DFT results

gallium tin sulfide (Ga2SnS5) in Imm2 was studied in r2SCAN+rVV10, where its magnetic moment per atom equals 0.0 Bohr magnetons per atom.
Si: the Si(001) surface with 1 O, 1 Si and 1 H added, structure 2b08fc was studied in r²SCAN, where its energy relative to the starting structure equals -2.20 eV.